Calculated properties

[DFT-PBEsol] Al2Ta3S6 in R32: average DOS within approximately ±0.4 eV of the Fermi level = 0.254 states/eV per atom
[HSEsol] Co6W7 in R-3m, (10-10) biaxial strain, ε = -1.2%: average DOS within approximately ±0.4 eV of the Fermi level = 0.497 states/eV per atom
[DFT-r2SCAN] Cr2C in Fddd, -3% biaxial strain in the (001) plane: average DOS within approximately ±0.4 eV of the Fermi level = 0.696 states/eV per atom, ⟨σ∥⟩ (tension positive) = -22.22 GPa
[DFT-HSE06] Ti6Co5Ir in Immm, +1% uniaxial strain along [010]: average DOS within approximately ±0.4 eV of the Fermi level = 0.385 states/eV per atom, spin polarization near EF = 58.21 %, maximum local spin moment = 1.817 μB, E_strained − E_unstrained = 1.014 meV per atom, tension-positive uniaxial stress = 2.306 GPa